HSE06 hybrid DFT gives lanthanum on the hafnium site (La_Hf) in orthorhombic HfO2 (hafnia) in Pca21 (total magnetic moment 1 μB for q = 0 and 0 μB for q = -1) (remark: the same atoms are lower as another defect; such energies were too low in their lab check) a vertical emission energy if radiative (electron capture at charge 0) of 3.78 eV and a vertical photoionization energy (hole release from charge 0) of 2.31 eV. HSE06 hybrid DFT predicts that the carbon vacancy next to a silicon-on-carbon antisite (V_C–Si_C) in 4H-silicon carbide (C_k–C_k site pair, M(q = +2) = 0 μ_B, M(q = +1) = 1 μ_B) (remark: such energies were too low in their lab check) has a vertical emission energy if radiative (electron capture at charge +2) of 1.39 eV, a vertical photoionization energy (electron release from charge +1) of 2.48 eV, a vertical emission energy if radiative (hole capture at charge +1) of 0.66 eV and a vertical photoionization energy (hole release from charge +2) of 1.75 eV. DD-r2SCAN gives hafnium on the silicon site next to fluorine on the oxygen site (Hf_Si–F_O) in low quartz (silica) (total spin moment of 0 μB in the +1 charge state and 1 μB in the 0 charge state, with a metastable structure in the +1 charge state) (remark: it has rearranged away from the named sites; one charge is never the lowest (negative U); such values missed their lab check) a vertical emission energy if radiative (electron capture at charge +1) of 0.93 eV, a vertical photoionization energy (electron release from charge 0) of 7.44 eV, a vertical emission energy if radiative (hole capture at charge 0) of 3.14 eV and a vertical photoionization energy (hole release from charge +1) of 9.65 eV.